Within r2SCAN, the neutral sulfur vacancy (V_S) (site 2 of 2) in BaHf4S8 [#166] (26 atoms per supercell) is found to have an electronic density of states near the Fermi level (within about 0.4 eV) of 0.372 states/eV per atom. Within r2SCAN, cobalt-site iridium (Ir_Co) (site 2 of 8) in Co4Pd3 [#156] (12.5% Ir doping) is found to have an electronic density of states near the Fermi level (within about 0.4 eV) of 0.891 states/eV per atom, a spin polarisation of the electronic states near the Fermi level of -62.63 %, a total spin magnetic moment of the cell of 16.77 μB and a maximum local spin moment of 2.249 μB. O substituting for N in V4N2PAs [P-6m2] (1 in 8) was studied in r2SCAN, where its electronic density of states near the Fermi level (within about 0.4 eV) equals 0.761 states/eV per atom. Within HSE06, LaPtSb [#186] is found to have an electronic density of states near the Fermi level (within about 0.4 eV) of 0.251 states/eV per atom. Within rVV10, ordered PtSSe0.75Te0.25 [#156] is found to have an electronic density of states near the Fermi level (within about 0.4 eV) of 0.256 states/eV per atom. Within PBEsol, a neutral Co vacancy in W3CoB3 [Cmcm] (42-atom cell) is found to have an electronic density of states near the Fermi level (within about 0.4 eV) of 0.382 states/eV per atom. CaYSn2 [#123] was studied in WC, where its electronic density of states near the Fermi level (within about 0.4 eV) equals 0.603 states/eV per atom. La2RuIr3 [#194] was studied in BLYP, where its electronic density of states near the Fermi level (within about 0.4 eV) equals 0.790 states/eV per atom. Vanadium-site zirconium (Zr_V) (15-fold site) in V6Cr7 [#166] (1/24 substitution) was studied in mBEEF, where its electronic density of states near the Fermi level (within about 0.4 eV) equals 1.034 states/eV per atom. Within LDA, Pd4Cu [Fmmm] is found to have an electronic density of states near the Fermi level (within about 0.4 eV) of 1.416 states/eV per atom. Within LDA, La2Ag3GaAl4 [P-4m2] is found to have an electronic density of states near the Fermi level (within about 0.4 eV) of 0.506 states/eV per atom. Within HSE06+D3(BJ), TiMo3S6Se2 [#25] is found to have an electronic density of states near the Fermi level (within about 0.4 eV) of 0.216 states/eV per atom.